Calculated properties

a trivalent carbon defect bonded to three silicon atoms near the interface of SiO₂ on the polar faces of 4H-SiC (0.8 Å into the 4H-SiC from interface 2, the C face, (000-1), of 4H-SiC against SiO2, total charge +1, reaction: among the atoms of C-H + H in a bond of the channel, a step that breaks C-H and Si-H and forms C-H and C-Si) was studied in HISS (remark: one path at one site in one model; the reactants have a lower arrangement; the same calculation in HSE06 missed its lab check), where its energy of the initial state relative to the neutral dangling bond alone, H2 in the gas and a hole at the valence edge of 4H-SiC equals -1.97 eV.

Within r²SCAN, a near-interface Si dangling bond backed by three C, Al₂O₃ on 4H-SiC(0001) (0.8 Å into the 4H-SiC from interface 1, the Si face, (0001), of 4H-SiC against Al2O3, total charge +1, reaction: Si-H + H in a bond of the channel → bare Si + H2) (remark: one path at one site in one model; an end point may not be fully relaxed; the same calculation in HSE06 missed its lab check) is found to have an energy of the initial state relative to the neutral dangling bond alone, H2 in the gas and a hole at the valence edge of 4H-SiC of -0.85 eV.